{"formula": "monoclinic Ga2O3", "case": "pair made of a chlorine-on-oxygen substitution and a calcium-on-gallium substitution (Cl_{O}–Ca_{Ga}), charge +1, spin 1/2, on the O site with 3 Ga at a mean 1.91 Å and the Ga site with 6 O at a mean 2.00 Å, about C1 symmetry, nucleus: Ga with 6 O at 1.92 to 2.07 Å, 2.07 Å from the atom with the most spin", "xc": "r²SCAN on HSE06 geometries", "remark": "the isotropic part lacks core polarization; in a test radical the isotropic part was over 25% off the all-electron value", "⁶⁹Ga isotropic hyperfine coupling [MHz]": -46.4, "dipolar hyperfine coupling T(⁶⁹Ga) (A∥ = A_iso + 2T) [MHz]": -0.68}
{"formula": "GaN", "case": "pair made of a gallium vacancy and a manganese-on-gallium substitution (V_{Ga}–Mn_{Ga}), charge -3, spin 2, about Cs symmetry, nucleus: Ga with 4 N at 1.90 to 1.95 Å, 3.23 Å from the atom with the most spin", "xc": "HSE06", "remark": "may be spin-contaminated; the isotropic part lacks core polarization", "⁶⁹Ga isotropic hyperfine coupling [MHz]": 17.0, "dipolar hyperfine coupling T(⁶⁹Ga) (A∥ = A_iso + 2T) [MHz]": 0.98}